Calculated properties

r²SCAN, with independent particles run on MgBaGe (P4/nmm) finished: film's extinction coefficient k at 365 nm = 3.00, film's refractive index n at 365 nm = 2.75
r²SCAN, with independent particles run on ScOs3C (Pm-3m) finished: film's extinction coefficient k at 365 nm = 3.92, film's refractive index n at 365 nm = 4.54